DFT results

When YLuO3 (R-3c) (keeping the LaLuO3 lattice) is calculated with r2SCAN meta-GGA, the theoretical energy gap is 3.53 eV.

When TiSi2C3 (P3m1) (biaxial ε_∥ = -4.5%, (0001) plane) is calculated with GGA-PBEsol, the perpendicular strain ε_⊥ along the (0001) normal is 2.127 %.